ZrSeTe (space group C2/m), sheet, 1 layer
functional: r²SCAN+D3(BJ)
mean NN distance: 2.754 Å
z_max − z_min of the atomic positions: 3.618 Å
lattice parameter along the a axis: 3.903 Å
unit-cell edge length b: 6.747 Å

LaFeO3 (space group R-3c), (11-20) surface, 8.2 Å film
functional: HSE06
VBM depth below vacuum: 4.57 eV